Computed values

Crystal & Symmetry & Method & Remark & Alloy formation enthalpy from the P-3m1 parent compounds Ba$_2$NH and Sr$_2$NH [meV atom⁻¹] \\
\hline
monoclinic Sr$_2$Ba$_4$N$_3$H$_3$ & C2/m, no. 12 & TM & doubtful: it includes the strain energy of another functional's geometry & 2.504 \\